Calculations on [Sc(C6H4O2)2(H2O)2]⁻ dissolved in water (octahedral, singlet, ligand bound by 4 phenolic O; ligand, in any protonation state: catecholate) with B3LYP-D4/C-PCM with 12 explicit outer waters yield a mean Sc–O(phenolic) bond length of 2.099 Å, a mean Sc–O(aqua) distance of 2.192 Å, a nHB donated to outer-shell waters of 4 and a nHB accepted from outer-shell waters of 7.

With B3LYP-D4/C-PCM with 12 explicit outer waters, we obtain for Sc(C6H4O2)(H2O)4⁺ (aq) (octahedral, singlet, ligand bound by 2 phenolic O; ligand, in any protonation state: catecholate) a mean Sc–O(phenolic) bond length of 2.071 Å, a mean Sc–O(aqua) distance of 2.161 Å, a nHB donated to outer-shell waters of 8 and a nHB accepted from outer-shell waters of 5.